First-principles data

According to r2SCAN, Ga$_3$Co$_8$Mn$_4$Ge (R-3m) has a formation energy per atom of -0.24 eV per atom. According to r2SCAN, BaCsPO$_4$ (P2$_1$/m) has a formation energy per atom of -2.83 eV per atom. At the r²SCAN+rVV10 level, BaZnC$_2$O$_6$ (R-3) shows a formation energy per atom of -2.03 eV per atom. According to r2SCAN, GaFe$_3$Nb$_2$ (P6$_3$/mmc) has a formation energy per atom of -0.19 eV per atom. According to r2SCAN, Al$_5$Mn$_6$Ti (Immm) has a formation energy per atom of -0.23 eV per atom. At the r2SCAN level, In$_2$HgTe$_2$ (Ibam) shows a formation energy per atom of -0.11 eV per atom. According to r2SCAN, VBa$_3$O$_6$ (P-1) has a formation energy per atom of -2.65 eV per atom. At the r2SCAN level, Al$_6$Ga$_2$Mn (P-62m) shows a formation energy per atom of -0.01 eV per atom.